Computed values

With r2SCAN+rVV10, we obtain for K2CuSbCl6 (space group Fm-3m) a formation energy from the elements of -1.5 eV/atom. Calculations on NaBF4 (space group P212121) with r²SCAN yield a formation energy from the elements of -3.2 eV/atom. As measured, NaBF4 (Cmcm) has a formation enthalpy of -1843.5 kJ/mol (298 K).